Calculated properties

rev-vdW-DF2 predicts that PbBrCl in Pnma has a volume of 27 Å³/atom. DFT (r2SCAN) gives PbB4O7 (lead tetraborate) in #31 a net moment of 0.0 μB/atom. r2SCAN+rVV10 gives Si3Cl4F6 in #2 a density of 2.14 g/cm³, an energy above competing phases of 62 meV/atom and a cohesive energy of 4.40 eV/atom. a learned potential, which relaxed it where DFT didn't predicts that BaPt2Al2 in #139 has a volume, as a learned potential alone relaxes it of 20.69 Å³ per atom, a formation energy, as a learned potential alone relaxes it of -0.896 eV per atom and an energy above rivals, as a learned potential alone relaxes it of 18 meV per atom. DFT (PBEsol) predicts that SmTcPO in #129 has a rise of pressure for each kelvin at fixed volume and 300 K by PBEsol of 2.48 MPa/K and an absolute value of the mean linear thermal expansion at 300 K by PBEsol of 7.5 10⁻⁶/K. DFT (r2SCAN) gives Zr7Sn in #123 a phonon-limited resistivity at 300 K along the best direction in r2SCAN of 78.46 μΩ cm, a ratio of the highest to the lowest resistivity by direction in r2SCAN of 1.32, a phonon-limited resistivity at 77 K by Ziman's formula in r2SCAN of 16.15 μΩ cm, a rise of the phonon-limited resistivity with temperature at 300 K in r2SCAN of 0.35 % per K, a Drude lifetime of the electrons at 300 K in r2SCAN of 5.8 fs and a plasma energy in r2SCAN of 3.14 eV. DFT (PBEsol) predicts that Li2ZnAl2O5 in #4 has an energy of formation of -2.5 eV/atom. hybrid DFT (HSE06) predicts that Sr2ZnWN4 in #11 has a theoretical least direct gap of 2.93 eV. PBE with spin-orbit coupling, by independent particles and with the shift to HSE06's gap, at long wavelengths gives LiZr2N3 in #12 (gap: HSE06, wavelength: 589, thickness: 500) a long-wave refractive index by independent particles with spin-orbit coupling of 3.02 and a long-wave birefringence by independent particles with spin-orbit coupling of 0.063. DFT (r2SCAN) predicts that PbFCl-type calcium fluorobromide has an energy of formation of -3.3 eV/atom. mBJ gives Cs2Sn2O3 in R-3m a theoretical excess of the least direct gap over the band gap in mBJ of 0.00 eV. DFT (PBE) predicts that Au3Tl2Bi in #156 has a net moment of 0.0 μB/atom. DFT (r2SCAN) predicts that Hf2PtH2 in I4/mmm has a net moment of 0.0 μB/atom. G0W0 with spin-orbit coupling gives Tl2Se3Cl2 in #3 a theoretical band gap of 2.6 eV. linear response in r2SCAN gives Nb12AlSiSb2 in #202 an electron-phonon coupling λ in r2SCAN of 1.19. DFT (LDA) predicts that Sc3ZnC in Pm-3m has a density of 4.12 g/cm³ and a states at Fermi level of 1.31 per eV per atom.